Calculated properties

Formula; Space group; Method; Magnetic moment per atom [μ_B/atom]
Mg1 Ru4 V3; P4/mmm; r2SCAN meta-GGA; 0.09
Cr1 Ge1 Mn2; F-43m; r2SCAN meta-GGA; 0.93